Calculated properties

PET-MAD-S 1.6 (machine-learned potential) predicts that NbPdSi (Pnma) (-1% uniaxial strain along [100]) has an atomic volume of 15.0 Å3/atom.

HSE gives RuPt3 (P4/nmm) (at 10 GPa) a DOS near E_F (about ±0.2 eV) of 0.807 states/eV per atom.

HSE06+D3 gives C₃H₅AuClN (P2₁/m, monoclinic) (at 4 GPa) a computed direct band gap of 4.338 eV and a directional harmonic mean hole mass ⟨1/m_h*⟩⁻¹ of 2.031 m0.

LDA gives Ge₂SnTe₄ (C2/m, monoclinic) an atomic volume of 28.7 Å3/atom.

r²SCAN gives epsilon-dititanium nitride (P4₂/mnm, tetragonal) (uniaxial ε_[001] = -4.5%, ε_⊥ = 0) an average nearest-neighbor distance of 2.027 Å, a shortest N–neighbor distance in the first coordination shell of 2.027 Å and a longest N–X distance (X = first-shell neighbor) of 2.067 Å.

r²SCAN predicts that Y₂Au₂In (P4/mbm, tetragonal) has a unit cell dimension a of 7.839 Å, a lattice parameter c of 3.815 Å, a density ρ of 9.726 g/cc and an average nearest-neighbor distance of 2.934 Å.

r²SCAN predicts that BaSrHgGe (F-43m, cubic) has a polycrystalline longitudinal sound velocity of 3.153 km s⁻¹, a polycrystalline shear wave velocity of 1.865 km s⁻¹ and a Debye temperature (elastic) of 193.5 K.

GGA-PBEsol predicts that HfTi₂VN₄ (Cm, monoclinic) has a magnetic moment per atom of 0.00 μB per atom.

LDA gives Si24H56BiI9N4 (P-1) (remark: doubtful: it includes the strain energy of another functional's geometry) a heat of formation of -0.19 eV atom⁻¹.

PET-OMat-S (machine-learned potential) predicts that BaSrPt₂Al₃ (Cm, monoclinic) has a heat of formation of -0.77 eV atom⁻¹.

GGA-PBE predicts that Lu3Fe4Ge4 (Immm) has an atomic volume of 16.6 Å3/atom.

PET-OMat-S (machine-learned potential) predicts that WBO₄ (I-4, tetragonal) (remark: doubtful: it relaxed to a cell whose proportions differ from the given one's by over 8%) has a lowest ω_opt(Γ) (< 0 if imaginary) of 135.3 cm⁻¹.